Simulation summary

We ran r2SCAN meta-GGA on an O atom (bonded to 1 Ga and 2 Zn; to 1 Ga and 3 Zn without the defect; 2.96 Å from the defect) at an O vacancy holding one H (charge +1; as H on metal; the missing O was bonded to 1 Ga and 3 Zn; nearest metals Zn at 1.9 Å, Zn at 1.9 Å, Ga at 2.4 Å, Zn at 3.0 Å and Ga at 3.4 Å) in amorphous In-Ga-Zn oxide (In:Ga:Zn = 1:3:2) (remark: not checked against measurements; a learned potential made the glass; without the cell's charged background, about 0.2 eV higher per unit of positive charge; with the core hole its sign may differ) and found that its O 1s BE shift (initial state only) vs. mean O BE of the defect-free film is -0.21 eV and its initial-state O 1s core-level binding energy shift relative to the same atom in the defect-free structure is -0.46 eV.
We ran HSE06 (relaxed in HSE06) on a single H substituting for one O in amorphous In–Al oxide of composition In:Al = 2:1 (remark: a learned potential made the glass; not checked against measurements; in r2SCAN it would probably ionise first at some sites) and found that its lowest single-hop barrier, standard deviation over sites (q = +1, H moves among the metals) is 0.38 eV.
We ran rev-vdW-DF2 on the band of the rock of CH3 bonded to Si (mixed with the antisymmetric Si-C stretch of CH3 bonded to Si; the 3rd highest in wavenumber of 4 such; 2 modes per cell) at the reacting site after the step SiMe3(NMe2) → SiMe3* + NMe2* on pristine InP(110) (1.5 nm² supercell) (remark: not checked against measurements; the product may have lower forms) and found that its IIR per cell (E ⊥ surface) is 1.1 km/mol.
We ran r2SCAN+rVV10 on the reaction Hf(Me2amd)2* + F* + H(Me2amd)(g) → Hf(Me2amd)3* + HF(g) (Me2amd = N,N'-dimethylacetamidinate) at the added Hf atom (originally bonded to 6 F) on HfF4 (100) with one HfF4 unit added (surface unit cell of 1.52 nm²) (remark: not checked against measurements; a state may be metastable) and found that its ΔE_rxn for the ligand-uptake step is 0.36 eV.
We ran rev-vdW-DF2 on the band of the O-H stretch of weakly hydrogen-bonded OH bonded to two Al (3 modes per cell) at the reacting site after the step O-H* + HfBr4 → O-HfBr3* + HBr on hydroxylated (0001) surface of α-Al2O3 at a bridging OH coverage of 15.3 nm⁻² (1.4 nm² supercell) (remark: not checked against measurements; the product may have lower forms) and found that its IIR per cell (E ⊥ surface) is 300 km/mol.
When the complex formed by an Al-on-Si substitution and a Si-on-N antisite in beta-silicon nitride (space group P6_3/m, hexagonal) (on N bonded to 3 Si at 1.73 Å on average, magnetization 1 μB per cell at charge +1 and 0 μB per cell at charge 0) is calculated with HISS + one-dimensional multiphonon theory with HSE06 coupling (remark: one charge is never the lowest (negative U); the pair isn't bound at some charges; such values missed their lab check badly, and real capture can be far faster), the σp (direct multiphonon, 300 K, q = 0) is 3.1e-20 cm².
We ran harmonic transition-state theory on rev-vdW-DF2 on the reaction Ru(EtCp)(dmpd)* + O* → Ru(CH3C(CH2)CHC(CH2)CH2)(EtCp)* + OH* on Ru(10-15) (dmpd: 2,4-dimethylpentadienyl) (remark: this method missed its lab check on barriers; the barrier may be far too high, as the path may not begin at the reactant's lowest pose) and found that its log10 of the site-normalized forward rate constant in s⁻¹ at unit coverages, 200 °C is -3.9, its log10 of the site-normalized forward rate constant in s⁻¹ at unit coverages, 300 °C is -1.2 and its log10 of the site-normalized forward rate constant in s⁻¹ at unit coverages, 400 °C is 0.7.
When Sb on Se's site in Ge4SeS3 (space group P-1) (an ordered alloy) is calculated with r2SCAN+rVV10, the shortest Sb–Ge separation, defect charge -1 is 2.67 Å and the off-centre displacement of the Sb atom at charge -1 is 0.19 Å.
We ran r2SCAN+rVV10//rev-vdW-DF2 on AlI3 on Al-terminated Al3Ti(110) with 15.0 F atoms per nm² preadsorbed (1.4 nm² surface supercell) (remark: the same calculation in rev-vdW-DF2 missed its lab check on clean surfaces; the surface itself rearranges; it may split as it lands; the layer has a lower arrangement that the search missed; may include a further rebuilding of the surface) and found that its adsorption energy ΔE_ads (exothermic negative) is -1.40 eV.
We ran r2SCAN molecular dynamics on the recoil ejection of WO from the surface of clean W(110) surface after addition of 3.5 O/nm² (whole WO group kicked away from the surface along its normal, ligands shared with neighbours included, 10 W-W and 2 O-W surface bonds, W 1.15 Å below the topmost atom, 0.85 nm² slab cell at 0 K, single trajectory, 11.77 eV recoil, fragment = kicked atoms and clinging ligands, less whatever has broken away) and found that its perpendicular kinetic energy of the ejecting fragment, t = 16.03 fs is 10.09 eV, its perpendicular kinetic energy of the ejecting fragment, t = 33.18 fs is 7.81 eV, its perpendicular kinetic energy of the ejecting fragment, t = 54.18 fs is 5.39 eV, its perpendicular kinetic energy of the ejecting fragment, t = 78.18 fs is 3.58 eV, its perpendicular kinetic energy of the ejecting fragment, t = 105.16 fs is 2.83 eV and its perpendicular kinetic energy of the ejecting fragment, t = 141.16 fs is 1.19 eV.
We ran PBEsol on HSE06 geometries on the complex formed by a F-on-O substitution and the O vacancy in zircon-type ZrSiO4 (charge -2, spin 1/2, about Cs symmetry, nucleus: Si with 2 O at 1.73 Å and 1 Zr at 2.52 Å, 2.52 Å from the atom with the most spin) (remark: the isotropic part lacks core polarization) and found that its Si-29 contact hyperfine constant is 56.8 MHz and its axial spin-dipolar term b of the ²⁹Si A-tensor (A∥ = a_iso + 2b) is -14.0 MHz.
We ran rev-vdW-DF2 on the band of the bend of OH bonded to Si (5 modes per cell) at the reacting site before the step O-H* + MoO2Cl2 → O-MoO2Cl* + HCl on Si(111) with each topmost Si atom capped by a single OH group (1.2 nm² supercell) (remark: an idealized termination) and found that its harmonic vibrational frequency (intensity-weighted average) is 914 cm^-1.
When B in an interstitial position in ordered ZnSe0.25S0.75 (space group P-43m, cubic) (atomically ordered alloy, each species in equilibrium with its pure elemental phase) is calculated with rev-vdW-DF2 with HSE06 band edges (remark: a lower state may be missing; not checked against measurements), the formation energy (EF = Eg/2) is 3.77 eV and the q minimizing the formation energy E_f(q) at EF = Eg/2 above the VBM is 1 e.
When a Pt-on-Al substitution in zinc blende aluminum antimonide (μi = μi(pure element) for every species) is calculated with rev-vdW-DF2 with HSE06 band edges (remark: not checked against measurements), the formation energy (EF = Eg/2) is 1.50 eV and the q minimizing the formation energy E_f(q) at EF = Eg/2 above the VBM is -1 e.
We ran HSE06 hybrid DFT on the complex formed by a C-on-O substitution and a S-on-O substitution in α-quartz silica (space group P3_221, trigonal) (lowest formation energy configuration for each q) (remark: the supercell may bias an open shell's anisotropy; not checked against measurements) and found that its dE_f/dε_∥ ((001) biaxial strain, tension positive, charge state +1, EF = E_VBM) is 39 meV/%, its dE_f/dε for uniaxial stress ∥ [100] (ε > 0 in tension, q = +1, EF = E_VBM, min. over orientations) is -28 meV/% and its strain coefficient of the formation energy (tension positive) for uniaxial loading along [100] with free lateral relaxation, most positive over orientations, charge +1, Fermi level at EV is 47 meV/%.
We ran PBEsol on HSE06 geometries on the complex formed by a B-on-Si substitution and a Mg-on-Si substitution in 4H-silicon carbide (4H polytype, charge +1, spin 1, on the quasi-cubic site of Si and the quasi-cubic site of Si, about C1 symmetry, nucleus: C with 4 Si at 1.88 to 1.90 Å, 2.93 Å from the atom with the most spin) and found that its A_iso(¹³C) is 4.74 MHz, its ¹³C anisotropic hyperfine parameter b (A∥ = a + 2b) is 2.99 MHz and its net spin within the atom's Voronoi cell is 0.058 electrons.
When an In atom (bonded to 6 O; 3.60 Å from the defect) at an O vacancy holding one H (charge +1; as H on metal; the missing O was bonded to 1 In, 2 Ga and 1 Zn; nearest metals Ga at 1.8 Å, Zn at 1.8 Å, In at 2.2 Å, Ga at 2.9 Å and In at 3.7 Å) in a-InGaZnO (In:Ga:Zn = 2:1:1) is calculated with LAK on r2SCAN geometries (remark: such values missed their lab check, which had only other elements; a learned potential made the glass), the ¹¹⁵In quadrupolar coupling constant C_Q is -151 MHz.
When a ferroelectric Pca2_1 Hf0.5Zr0.5O2(001) film sandwiched between V-terminated VN(111) electrodes under short-circuit conditions (8 cation planes thick, ordered alloy, rock-salt VN strained to fit the film, abrupt single-domain model, polarization counted from cubic fluorite, polarized from bottom to top, with one O moved from the film's outermost layer into the electrode at the bottom interface, one per 79 Å², neutral cell, planes counted from the interface that the polarization points away from) is calculated with r2SCAN+rVV10 (remark: not checked against measurements; an electrode reconstructed; the defect may be spread over several sites), the band shift due to the defect at cation plane 7, relative to EF is 0.02 eV and the band shift due to the defect at cation plane 8, relative to EF is -0.02 eV.
When the insertion reaction SiH(CH3)3 + SiCl2 → CH3Si(CH3)2SiHCl2 in the gas phase is calculated with CCSD(T)//ωB97X-D3(BJ), the reaction enthalpy ΔHr (298 K) is -142.8 kJ/mol.
We ran r2SCAN meta-GGA on a P-on-Zn substitution in cubic zinc selenide (in the q = +1 charge state) and found that its isotropic on-site force constant of P is 6.1 eV/Å².
We ran GGA-PBEsol on a random distribution of Re on the Al sublattice of scandium trialuminide (space group Pm-3m, cubic) (concentration 4% on the aluminum sublattice, 2.9 per 100 sites overall) and found that its DOS at EF is 0.37 states/(eV atom).
When the Si-Si bond rupture of SiF-Si under attack by HF2⁻ (with NH4⁺) in aqueous solution, at a corner of a ten-atom cage of silicon with H caps, as on a (111) face (cluster model) (reactants plus 3 explicit H2O, preformed etchant complex conc. 1 M, associative mechanism) is calculated with r2SCAN-D4/SMD//B3LYP-D4 (remark: this method missed its lab check), the complexation free energy at 25 °C (reactant complex minus separated reactants) is 27.8 kJ/mol, the Gibbs free energy of the first transition state (Si-F bond formation and H transfer) relative to the separated reactants at 25 °C is 52.7 kJ/mol, the G_rel of the 1st intermediate (adduct, T = 25 °C, referenced to separated reactants) is 36.3 kJ/mol, the relative free energy of the bond-cleaved second intermediate bearing a new group on its center (25 °C, sum of isolated reactants set to zero) is 79.0 kJ/mol, the ΔG(TS3, 2 H transfers) vs. separated reactants at 25 °C is 77.8 kJ/mol and the ΔGPC relative to isolated reactants (T = 25 °C) is -67.8 kJ/mol.
We ran r2SCAN+rVV10 on aniline adsorbed on bare IrO2(110) (coverage 0.83 per nm², intact) (remark: the thin slab distorts) and found that its Q_Bader(adsorbate), net is 0.46 e and its work function change upon adsorption is -1.31 eV.
We ran PBEsol with a finer k-mesh on r2SCAN+rVV10 geometries on a ferroelectric Pca2_1 Hf0.5Zr0.5O2(001) film sandwiched between Ta-terminated TaN(111) electrodes under short-circuit conditions (8 cation planes thick, ordered alloy, rock-salt TaN strained to fit the film, abrupt single-domain model, polarization counted from cubic fluorite, with 1/2 O added and 1/2 H added for each outermost cation at its top interface, polarized toward the top interface) (remark: not checked against measurements; an electrode reconstructed; an electrode reconstructed in the reference capacitor; includes any change in the interface's reconstruction) and found that its energy change from the stoichiometric interface relative to O2 and H2 at 0 K, uncorrected is -5.00 eV per OH added.
When SiHBr3* → SiHBr2* + Br* on the Mo/Si-terminated (110) surface of tetragonal MoSi2 is calculated with rev-vdW-DF2 (remark: it probably has a faster way to split; the saddle is mainly another motion than the bond's breaking; further bonds break past the saddle), the Si–Br distance in the transition state, breaking bond is 2.56 Å, the abs(ν_imag) at the TS, rigid slab is 111 cm^-1, the net Bader charge of the adsorbate at the transition state is -0.91 e and the change in forward activation energy on including zero-point energy is -0.03 eV.
We ran PBEsol at r2SCAN's lattice on the complex formed by an As-on-Ga antisite and a Be-on-Ga substitution in zinc blende gallium arsenide (Cs-symmetric defect, net charge 0) and found that its mean bond length d_Be–As from the defect Be to its 4 nearest As atoms (64-atom host supercell, 1×1×1 k-mesh) is 2.271 Å.
We ran r2SCAN meta-GGA on La in an interstitial position in Ta5N6 (space group P6_3/mcm, hexagonal) and found that its Bader charge on La is 1.58 e, its μ(La) is 0 μ_B, its Ω_rel is 20.8 Å^3 and its closest La-N contact is 2.36 Å.
When a C atom (in C2H6Al; bonded to 3 H and Al; C-Al 1.96 Å) of the adsorbed product of the step O-H* + AlMe3 → O-AlMe2* + CH4 on hydroxylated m-HfO2(-111) with 2.3 terminal OH, 2.3 bridging OH and 2.3 H2O per nm² (adsorbate coverage of 0.76 per nm²) is calculated with r2SCAN ΔSCF on r2SCAN+rVV10 geometries (remark: not checked against measurements; the product may have lower forms), the C 1s CLS (reference: C bonded to 3 H and Al in TMAl gas) is -1.41 eV, the initial-state contribution to the C 1s core-level shift relative to C bonded to 3 H and Al in gas-phase AlMe3 is -0.60 eV and the screening (final-state) component of the C 1s XPS shift relative to C bonded to 3 H and Al in free Al(CH3)3 molecules is -0.81 eV.
When an O atom (bonded to 3 In; 2.98 Å from the defect) at an O vacancy holding two H (charge +2; as one H on metal and a hydroxyl; the missing O was bonded to 2 In and 2 Zn; nearest metals Zn at 1.9 Å, In at 2.4 Å, Zn at 2.7 Å, In at 2.7 Å and Zn at 3.1 Å) in amorphous ternary oxide containing indium and zinc in a mole ratio of 1 to 2 is calculated with LAK on r2SCAN geometries (remark: such values missed their lab check; a learned potential made the glass), the ¹⁷O NMR quadrupolar coupling parameter C_Q is 4.27 MHz.
When the etch step (*AsH)(*Br)2GaBr → the surface without it + GaBr3(g) (GaBr3 leaving; once the site has reacted with 3 HBr) on bare In0.5Ga0.5As(110) (1.46 nm² cell) is calculated with ωB97M-V//r2SCAN+rVV10 (remark: not checked against measurements; the alloy is an ordered stand-in), the reaction energy to the separated products is 1.67 eV.
We ran r2SCAN meta-GGA on a Cu-on-Zr substitution in monoclinic zirconium dioxide (in the q = -1 charge state) (remark: such values missed their lab check, which had only other elements; the ground state's spin is unsure) and found that its Zr 3d XPS binding energy shift from the pristine host (initial-state approximation, one atom 3.0 Å away from the defect center) is -0.11 eV, its Zr 3d XPS binding energy shift from the pristine host (initial-state approximation, one atom 3.2 Å away from the defect center) is -0.10 eV, its Zr 3d XPS binding energy shift from the pristine host (initial-state approximation, one atom 3.5 Å away from the defect center) is -0.32 eV, its initial-state Zr 3d ΔBE referenced to the defect-free host (1 atom, distance to defect center 3.6 Å, algebraic minimum over 2 nonequivalent sites at that distance) is -0.23 eV, its Zr 3d BE(defective) − BE(pristine), initial state only, 2-atom mean for the higher-valued of 2 kinds of site at 3.6 Å from the defect centre is -0.12 eV and its initial-state Zr 3d ΔBE referenced to the defect-free host (1 atom, distance to defect center 4.1 Å, algebraic minimum over 2 nonequivalent sites at that distance) is -0.51 eV.
We ran rev-vdW-DF2 on Rh in place of one Ti atom 5.1 Å below the Si/Ti-terminated TiSi(210) surface (axes b < c < a) and found that its perpendicular height of rhodium measured from the outermost atoms of the clean surface is -5.11 Å, its off-site displacement of Rh is 0.03 Å, its nearest-neighbor Rh–Si distance is 2.51 Å, its Bader charge on Rh is -0.70 e and its Δr_max (host atoms) is 0.09 Å.